CsN2Sb (Fd-3m)
functional: TASK
onset energy of strong light absorption (abs. coeff. 10/μm): 2.831 eV
reflectivity at 589 nm: 15.41 %
index of refraction n for 589 nm light: 2.273
extinction coefficient k at 589 nm: 0.188
index of refraction n for 193 nm light: 1.879
extinction coefficient k at 193 nm: 0.446

LaO6Sn2Ta (Fm-3m)
functional: r2SCAN
onset energy of strong light absorption (abs. coeff. 10/μm): 2.855 eV
reflectivity at 589 nm: 25.07 %
index of refraction n for 589 nm light: 2.991
index of refraction n for 193 nm light: 1.450
extinction coefficient k at 193 nm: 1.664